Calculated properties

When Hf2NbCN2 [Imm2] is calculated with DFT-PBEsol, the density is 11.93 g/cc, the mean nearest-neighbour distance is 2.222 Å, the a is 3.180 Å, the b lattice parameter is 4.491 Å, the c is 9.552 Å and the mean bond length between the Nb site and its 6 nearest neighbours is 2.255 Å.